Simulation summary

Calculations on CdAuF5 [P-1] (biaxially strained by -2.25% in the (001) plane, cell otherwise fixed) with DFT-HSE06 yield a mean distance to the nearest neighbour of 1.957 Å, a shortest distance from Au to its first shell of neighbours of 1.915 Å and a longest distance from Au to its first shell of neighbours of 1.922 Å.

Calculations on LiScRhPt [F-43m] with vdW-DF-C09 yield a density of states within about 0.2 eV of the Fermi level of 0.315 states/eV per atom and a mean Fermi velocity of 7.909 10⁵ m/s.

Calculations on Cd2HgO3 [Imm2] with DFT-HSE06 yield a computed band gap of 0.3 eV.

With DFT-PBEsol, we obtain for MnNi6Cd [P4/mmm] a volume of 12 Å³ per atom.

Calculations on Pb2FeSbO6 [Fm-3m] with DFT (LDA) (remark: not the ground state) yield a net magnetic moment of 0.5 μB per atom.

Calculations on WAg2Ni2 [C2/m] with DFT-r2SCAN yield a density of 12.10 g/cm³, a mean distance to the nearest neighbour of 2.516 Å, a lattice constant a of 8.718 Å, a lattice constant b of 3.320 Å, a lattice constant c of 6.510 Å and a β of the conventional cell of 131.2 °.

Calculations on Si5Ge6C [Pm] with GFN1-xTB (tight binding) yield a density of states within about 0.4 eV of the Fermi level of 0.137 states/eV per atom.

Calculations on PbZn2O3 [Immm] with DFT-PBEsol (remark: doubtful) yield a hole mass (harmonic mean over directions) of 0.898 m_e.

Calculations on Zr5SSe9 [P3m1] with HSE06+D3(BJ) yield a computed smallest direct gap of 1.686 eV.

Calculations on GeCl3F3Si [C2/m] (at 4 GPa) with r2SCAN+rVV10+SOC yield a mean electron effective mass of 0.72 electron masses.

With AM05, we obtain for SrPtGe [P213] a formation energy of -0.9 eV per atom.

Calculations on C10H15N3O8 [P1] (at 2 GPa) with TASK yield a computed band gap of 5.2 eV.

With DFT-r2SCAN, we obtain for ScGaNb2O8 [P-1] ((010)-plane biaxial strain: +1.5%) (remark: doubtful) a hole mass (harmonic mean over directions) of 2.289 m_e.

Calculations on C6H2B2Cl2Se4 [P-1] with r2SCAN+D3(BJ) yield a formation energy of -0.1 eV per atom.

Calculations on disodium cyanamide [C2/m] ((001)-plane biaxial strain: -1%) with PET-OMat-S (machine-learned potential) yield a volume of 13 Å³ per atom.

With LDA (VWN), we obtain for Mg2LaAs2 [P-3m1] ((0001)-plane biaxial strain: +3%) a density of states within about 0.2 eV of the Fermi level of 0.461 states/eV per atom.